Calculated properties

According to DFT-PBE, MgCdGa4O8 in F-43m (-1% biaxial strain in the (001) plane) has a volume of 11.3 Å³ per atom.